We ran r²SCAN's bands fitted to HSE06's (with spin-orbit coupling) on AlZn2NaTe4 (I-42m) (temperature: 900, bands: hse06, doping: 19) and found that its signed HSE06+SOC energy gap of the underlying bands (negative = overlap) is 1.91 eV.
We ran r²SCAN's bands fitted to HSE06's (with spin-orbit coupling) on AlGaZnGeN4 (I-4) (temperature: 600, bands: hse06, doping: 21) and found that its signed HSE06+SOC energy gap of the underlying bands (negative = overlap) is 3.68 eV.
We ran r²SCAN's bands fitted to HSE06's (with spin-orbit coupling) on Ge2Te3 (P-31m) and found that its signed HSE06+SOC energy gap of the underlying bands (negative = overlap) is 0.70 eV.
When AuAt (F-43m) is calculated with r²SCAN's bands fitted to HSE06's (with spin-orbit coupling), the signed HSE06+SOC energy gap of the underlying bands (negative = overlap) is -0.01 eV.
When Ga3AgSb2Te2 (P-4m2) (temperature: 900, bands: hse06, doping: 19) is calculated with r²SCAN's bands fitted to HSE06's (with spin-orbit coupling), the signed HSE06+SOC energy gap of the underlying bands (negative = overlap) is 0.36 eV.
When Mo5SrO8 (P2_1/c) (temperature: 900, bands: hse06, doping: 19) is calculated with r²SCAN's bands fitted to HSE06's (with spin-orbit coupling), the signed HSE06+SOC energy gap of the underlying bands (negative = overlap) is 0.67 eV.
We ran r²SCAN's bands fitted to HSE06's (with spin-orbit coupling) on KGa5Te8 (P2) (temperature: 600, bands: hse06, doping: 19) and found that its signed HSE06+SOC energy gap of the underlying bands (negative = overlap) is 1.02 eV.
When PbSn3Se4 (P21/m) (temperature: 900, bands: hse06, doping: 19) is calculated with r²SCAN's bands fitted to HSE06's (with spin-orbit coupling), the signed HSE06+SOC energy gap of the underlying bands (negative = overlap) is 1.01 eV.
When Mg6As3P (P-3m1) (temperature: 900, bands: hse06, doping: 19) is calculated with r²SCAN's bands fitted to HSE06's (with spin-orbit coupling), the signed HSE06+SOC energy gap of the underlying bands (negative = overlap) is 1.59 eV.
When HfMoTe2Se2 (P-3m1) (temperature: 300, bands: hse06, doping: 20) is calculated with r²SCAN's bands fitted to HSE06's (with spin-orbit coupling), the signed HSE06+SOC energy gap of the underlying bands (negative = overlap) is 0.02 eV.
We ran r²SCAN's bands fitted to HSE06's (with spin-orbit coupling) on KZr2SbSe6 (P-31m) (temperature: 600, bands: hse06, doping: 21) and found that its signed HSE06+SOC energy gap of the underlying bands (negative = overlap) is 1.89 eV.
We ran r²SCAN's bands fitted to HSE06's (with spin-orbit coupling) on CdCu2SiS4 (P-42m) (temperature: 600, bands: hse06, doping: 21) and found that its signed HSE06+SOC energy gap of the underlying bands (negative = overlap) is 2.01 eV.
When MgS2 (Pa-3) (temperature: 600, bands: hse06, doping: 21) is calculated with r²SCAN's bands fitted to HSE06's (with spin-orbit coupling), the signed HSE06+SOC energy gap of the underlying bands (negative = overlap) is 3.54 eV.
We ran r²SCAN's bands fitted to HSE06's (with spin-orbit coupling) on Cu2HgSiS4 (I-4) (temperature: 600, bands: hse06, doping: 21) and found that its signed HSE06+SOC energy gap of the underlying bands (negative = overlap) is 1.99 eV.
We ran r²SCAN's bands fitted to HSE06's (with spin-orbit coupling) on scandium arsenide (P-6m2) and found that its signed HSE06+SOC energy gap of the underlying bands (negative = overlap) is -0.15 eV.
When marcasite ruthenium diphosphide (temperature: 600, bands: hse06, doping: 21) is calculated with r²SCAN's bands fitted to HSE06's (with spin-orbit coupling), the signed HSE06+SOC energy gap of the underlying bands (negative = overlap) is 1.05 eV.
We ran r²SCAN's bands fitted to HSE06's (with spin-orbit coupling) on ZnMg5Sb4 (P3m1) (temperature: 300, bands: hse06, doping: 19) and found that its signed HSE06+SOC energy gap of the underlying bands (negative = overlap) is 0.20 eV.
We ran r²SCAN's bands fitted to HSE06's (with spin-orbit coupling) on Sn4TeSe7 (R3m) (temperature: 900, bands: hse06, doping: 19) and found that its signed HSE06+SOC energy gap of the underlying bands (negative = overlap) is 0.47 eV.
When ZnAg2GeTe4 (I-4) (temperature: 300, bands: hse06, doping: 19) is calculated with r²SCAN's bands fitted to HSE06's (with spin-orbit coupling), the signed HSE06+SOC energy gap of the underlying bands (negative = overlap) is 0.86 eV.
We ran r²SCAN's bands fitted to HSE06's (with spin-orbit coupling) on In4S3 (C2/m) (temperature: 600, bands: hse06, doping: 19) and found that its signed HSE06+SOC energy gap of the underlying bands (negative = overlap) is 1.09 eV.
When tungsten disilicide (Cccm) is calculated with r²SCAN's bands fitted to HSE06's (with spin-orbit coupling), the signed HSE06+SOC energy gap of the underlying bands (negative = overlap) is -0.26 eV.
We ran r²SCAN's bands fitted to HSE06's (with spin-orbit coupling) on Al2Y2C3 (R-3m) (temperature: 600, bands: hse06, doping: 20) and found that its signed HSE06+SOC energy gap of the underlying bands (negative = overlap) is 0.24 eV.
We ran r²SCAN's bands fitted to HSE06's (with spin-orbit coupling) on Cu3NaO2 (Ibam) (temperature: 600, bands: hse06, doping: 21) and found that its signed HSE06+SOC energy gap of the underlying bands (negative = overlap) is 2.26 eV.
When Hf3S4 (Pnnm) is calculated with r²SCAN's bands fitted to HSE06's (with spin-orbit coupling), the signed HSE06+SOC energy gap of the underlying bands (negative = overlap) is -0.58 eV.